At the LAK on r2SCAN geometries level, an O atom (neighbours Ga at 2.03 Å (which has 4 O), In at 2.15 Å (6 O), In at 2.29 Å (5 O), In at 2.37 Å (6 O); 2.38 Å from the defect) at an O vacancy (charge +1; the missing O was bonded to 1 In, 1 Ga and 1 Zn; nearest metals Ga at 1.6 Å, Zn at 1.8 Å, In at 2.0 Å, Zn at 3.4 Å and In at 3.4 Å) in amorphous InGaZnO4 (cooled at 3 K/ps) (remark: a learned potential made the glass; this form is never the stable one in HSE06) shows a s-projected atomic spin population (PAW sphere) of 0.014 electrons and a p spin population ρp inside the atom's PAW sphere of 0.104 electrons.